formula	space group	system	method	remark	result
Ti2Pd3Te8Se2	P3m1	-	rVV10	-	density of electronic states g(E) within roughly 0.4 eV on either side of the Fermi level 0.672 states/eV per atom
TaFePt2	P4/mmm	Mo replacing Fe (Mo_Fe), substitution level 1/8	r2SCAN	-	density of electronic states g(E) within roughly 0.4 eV on either side of the Fermi level 0.512 states/eV per atom; degree of spin polarisation around EF -21.63 %; net μ_spin per cell 10.56 Bohr magnetons; maximum local spin moment 2.247 Bohr magnetons
In3Sn4	I4/mmm	-	HISS	-	density of electronic states g(E) within roughly 0.4 eV on either side of the Fermi level 0.432 states/eV per atom
Ca2PtPdSn4	Amm2	Au substituting for Pd, 1 in 4	PBEsol	-	density of electronic states g(E) within roughly 0.4 eV on either side of the Fermi level 0.344 states/eV per atom
MnFe3PdNi	Pm	-	r2SCAN	-	density of electronic states g(E) within roughly 0.4 eV on either side of the Fermi level 0.656 states/eV per atom; degree of spin polarisation around EF -59.60 %
Mn3Fe3Ni	R3m	neutral vacant Fe site (Vac_Fe) (next to 6 Fe, 5 Mn and 3 Ni), supercell size: 28 atoms	PBEsol	doubtful	density of electronic states g(E) within roughly 0.4 eV on either side of the Fermi level 1.258 states/eV per atom; degree of spin polarisation around EF 10.36 %; net μ_spin per cell 36.13 Bohr magnetons; maximum local spin moment 2.465 Bohr magnetons
SrMgPd2Ga	I-4m2	Zn replacing Ga (Zn_Ga), substitution level 1/5	PBEsol	-	density of electronic states g(E) within roughly 0.4 eV on either side of the Fermi level 0.437 states/eV per atom
YHfIr2	Immm	-	r2SCAN+SOC	-	density of electronic states g(E) within roughly 0.4 eV on either side of the Fermi level 0.603 states/eV per atom